Simulation summary

Mg<sub>3</sub>Pd<sub>3</sub>SnSb<sub>2</sub> (magnesium palladium tin antimonide) [I-4m2]
functional: DFT-PBEsol
formation energy per atom: -0.60 eV per atom

TcTa<sub>2</sub>SbS<sub>6</sub> [C2/m]
functional: optB86b-vdW
formation energy per atom: -0.95 eV per atom

ThSmN<sub>2</sub>Br [Cmcm]
functional: DFT-r2SCAN
formation energy per atom: -1.94 eV per atom

Ge<sub>2</sub>SiTe<sub>3</sub> [P3m1]
functional: DFT-r2SCAN
formation energy per atom: 0.07 eV per atom

intermetallic NaZrIn<sub>2</sub> [P4/mmm]
functional: DFT-PBE
formation energy per atom: -0.17 eV per atom

K<sub>5</sub>NO<sub>6</sub>H<sub>4</sub> [P1]
functional: HSE06+D3
formation energy per atom: -1.31 eV per atom

NbSe<sub>2</sub>Br<sub>2</sub> [C2/m]
functional: HSE06+D3
formation energy per atom: -0.86 eV per atom

ZnMgNBr [Cmcm]
functional: DFT-r2SCAN
formation energy per atom: -0.87 eV per atom

Th<sub>3</sub>P<sub>2</sub>N<sub>2</sub> [R-3m]
functional: DFT-r2SCAN
formation energy per atom: -1.85 eV per atom

NaPt<sub>3</sub>O<sub>4</sub> (sodium platinum oxide) [Pm-3n]
functional: DFT-r2SCAN
formation energy per atom: -0.91 eV per atom

SrMg<sub>2</sub>N<sub>2</sub> (strontium magnesium nitride) [P-3m1]
functional: DFT-HSE06
formation energy per atom: -0.71 eV per atom

NaPtB (sodium platinum boride) [P-6m2]
functional: DFT-PBEsol
formation energy per atom: -0.14 eV per atom

La<sub>3</sub>V<sub>2</sub>N<sub>6</sub> (lanthanum vanadium nitride) [I4/mmm]
functional: DFT-r2SCAN
formation energy per atom: -1.53 eV per atom

MgAgAs [F-43m]
functional: DFT-HSE06
formation energy per atom: -0.41 eV per atom

Rb2TiO3 [Cmcm]
functional: DFT-r2SCAN
formation energy per atom: -2.62 eV per atom

TeCl<sub>4</sub> [Pna2<sub>1</sub>]
functional: r2SCAN+rVV10
formation energy per atom: -0.79 eV per atom
measured: TeCl4 (C2/c): formation enthalpy -77.2 kcal/mol (298 K)